DFT results

We ran AM05 on Co₂WHfSi₂ [Pmc2₁] and found that its density of states within about 0.4 eV of the Fermi energy is 0.529 states/eV per atom.

We ran DFT (LDA) on SrCaPbSnO6 [Cm] (remark: doubtful: it includes the strain energy of another functional's geometry) and found that its Sr₂PbSnO₆–Ca₂PbSnO₆ mixing energy (C2/m endmembers as reference) is 3.720 meV atom⁻¹.

When Mn_Fe (site 2 of 3) in Ni₄PtFe₅ [P4/mmm] (20% Mn doping) is calculated with BLYP, the density of states within about 0.4 eV of the Fermi energy is 0.854 states/eV per atom, the spin polarization around the Fermi energy is -33.96 %, the net spin magnetization integrated over the cell is 16.71 μB and the largest local magnetic moment (spin contribution) is 3.115 μB.

When a (112̄0) slab of CdMgTe₂ [R3m] (4.6-Å-thick slab) is calculated with LAK, the EA is 3.12 eV.

When an isolated sheet of gamma-InSe (2 monolayers) is calculated with HSE06@PBE, the computed Eg^dir is 1.676 eV. In experiments on bulk InSe (rhombohedral, R3m), the smallest direct gap is 1.35 eV.

When ZnMgSe₂ [P4̄m2] is calculated with DFT (PBEsol), the harmonic mean of the directional hole effective masses is 0.341 m₀, the maximum phonon frequency at Γ (simulation cell) is 303.5 cm-1 and the ZnSe–MgSe mixing energy (F4̄3m endmembers as reference) is 16.23 meV atom⁻¹.

When an isolated sheet of BiSbSeTe₂ [C2/m] (layer number N = 1) is calculated with PBE+D3(BJ) (remark: doubtful), the harmonic mean of the directional hole effective masses is 0.776 m₀.

When Ni₇Pt [C2/m] is calculated with PET-OMat-S (machine-learned potential), the B0 is 207 GPa.